Within r2SCAN+D3(BJ), InAlTe2 (space group P-6m2, hexagonal) is found to have a hole effective mass mh* harmonically averaged over directions of 0.315 m_0, a Hill shear modulus of 14.18 GPa, an E_VRH of 35.38 GPa, a stiffness matrix element C11 of 65.36 GPa, a stiffness matrix element C12 of 19.28 GPa and a stiffness matrix element C13 of 8.33 GPa.
Within DFT (LDA), BiSbI6 (space group P312, trigonal) is found to have a hole effective mass mh* harmonically averaged over directions of 0.962 m_0, a Hill shear modulus of 8.64 GPa, an E_VRH of 22.32 GPa, a stiffness matrix element C11 of 33.58 GPa and a stiffness matrix element C12 of 12.20 GPa.
ScInN2 (space group C2/m) was studied in DFT-PBEsol (remark: doubtful), where its hole effective mass mh* harmonically averaged over directions equals 0.603 m_0.
Within PBE+D3(BJ), InGa5Se6 (space group Cm, monoclinic) is found to have a hole effective mass mh* harmonically averaged over directions of 0.189 m_0.
InGaSeTe (space group R3m, rhombohedral) was studied in PBE+D3(BJ), where its hole effective mass mh* harmonically averaged over directions equals 0.124 m_0, its Hill shear modulus equals 16.58 GPa, its E_VRH equals 41.38 GPa, its stiffness matrix element C11 equals 69.40 GPa and its stiffness matrix element C12 equals 19.36 GPa.
Within rev-vdW-DF2, a sheet of BN (space group P-6m2) (4 layers) is found to have a hole effective mass mh* harmonically averaged over directions of 0.929 m_0.
Ba2CaPbTi4O12 (space group I4mm) was studied in RPBE (remark: doubtful), where its hole effective mass mh* harmonically averaged over directions equals 1.658 m_0.
Al4N3F3 (space group C2, monoclinic) was studied in DFT-PBEsol, where its hole effective mass mh* harmonically averaged over directions equals 1.845 m_0, its Hill shear modulus equals 94.37 GPa, its E_VRH equals 237.2 GPa, its VRH Poisson's ratio equals 0.257 and its vL (polycrystal) equals 9.040 km s⁻¹.
Sc4InN5 (space group C2/m, monoclinic) was studied in DFT-PBE, where its hole effective mass mh* harmonically averaged over directions equals 0.515 m_0.
Within DFT-r2SCAN, MgGe5O6 (space group Pmm2) is found to have a hole effective mass mh* harmonically averaged over directions of 0.918 m_0.
An isolated sheet of Pb2SeS was studied in optB88-vdW, where its hole effective mass mh* harmonically averaged over directions equals 0.173 m_0.
LaYTaNbO8 (space group P2) was studied in DFT-PBE, where its hole effective mass mh* harmonically averaged over directions equals 1.855 m_0.
Within DFT-PBE, Ba3SrCa2Mo2O12 (space group P-4m2, tetragonal) (remark: doubtful) is found to have a hole effective mass mh* harmonically averaged over directions of 1.797 m_0.
Within mBJ, β-tritin tetranitride (remark: doubtful) is found to have a hole effective mass mh* harmonically averaged over directions of 2.619 m_0.
LiGaSSe (space group Pmn21, orthorhombic) was studied in DFT-PBE, where its hole effective mass mh* harmonically averaged over directions equals 0.803 m_0.
Within PBE+D3(BJ), a sheet of 3R-MoSSe (space group R3m) (1 layer) is found to have a hole effective mass mh* harmonically averaged over directions of 0.677 m_0.
Cd2BiSbGa2S8 (space group C2, monoclinic) was studied in DFT-PBE, where its hole effective mass mh* harmonically averaged over directions equals 0.969 m_0.
An isolated sheet of Ge2SSe (space group Pm, monoclinic) (2 layers) was studied in rev-vdW-DF2, where its hole effective mass mh* harmonically averaged over directions equals 0.321 m_0.
SrMgHf2O6 (space group I-42m, tetragonal) was studied in DFT-PBEsol, where its hole effective mass mh* harmonically averaged over directions equals 1.069 m_0.
In2SeS (space group P-3m1, trigonal) was studied in PBE+D3(BJ), where its hole effective mass mh* harmonically averaged over directions equals 0.182 m_0, its Hill shear modulus equals 15.12 GPa, its E_VRH equals 38.54 GPa, its stiffness matrix element C11 equals 67.25 GPa and its stiffness matrix element C12 equals 22.40 GPa.
Within DFT-PBE, InGaSTe (space group C2) is found to have a hole effective mass mh* harmonically averaged over directions of 0.422 m_0.
CsKAgInCl6 (space group F-43m) was studied in DFT-r2SCAN (remark: doubtful), where its hole effective mass mh* harmonically averaged over directions equals 0.690 m_0.
Hf3Si3N8 (space group R3, rhombohedral) was studied in DFT-PBEsol, where its hole effective mass mh* harmonically averaged over directions equals 1.548 m_0, its Hill shear modulus equals 73.20 GPa, its E_VRH equals 190.4 GPa, its stiffness matrix element C11 equals 243.9 GPa, its stiffness matrix element C12 equals 116.9 GPa and its stiffness matrix element C13 equals 87.74 GPa.
In4AlGaP3As3 (space group Cm) was studied in DFT-r2SCAN, where its hole effective mass mh* harmonically averaged over directions equals 0.157 m_0 and its excess enthalpy over a mechanical mixture of Cm In4Ga2P3As3 and Cm In4Al2P3As3 equals 0.278 meV atom⁻¹.
An isolated sheet of HfSSe (space group P21/m, monoclinic) (1 layer) was studied in rev-vdW-DF2, where its hole effective mass mh* harmonically averaged over directions equals 0.215 m_0.
A sheet of TiSn2S6 (space group C2/m) (1 layer) was studied in PBE+D3(BJ), where its hole effective mass mh* harmonically averaged over directions equals 0.312 m_0.
Al2InNP2 (space group Pm, monoclinic) was studied in TPSS (remark: doubtful: the gap is so narrow that the bands may be inverted), where its hole effective mass mh* harmonically averaged over directions equals 0.479 m_0.
Cd4Mg2Zn2Se3Te5 (space group Pm, monoclinic) was studied in GLLB-SC, where its hole effective mass mh* harmonically averaged over directions equals 0.313 m_0.
Hf2ZrS3Se3 (space group Cm, monoclinic) was studied in PBE+D3(BJ), where its hole effective mass mh* harmonically averaged over directions equals 0.356 m_0.
2H-WSSe was studied in r2SCAN+D3(BJ), where its hole effective mass mh* harmonically averaged over directions equals 0.715 m_0.
Within DFT-PBE, CdZnW2O8 (space group P2, monoclinic) (remark: doubtful) is found to have a hole effective mass mh* harmonically averaged over directions of 1.080 m_0.
InGaAl4B2P8 (space group Pm, monoclinic) was studied in DFT-PBEsol, where its hole effective mass mh* harmonically averaged over directions equals 0.286 m_0.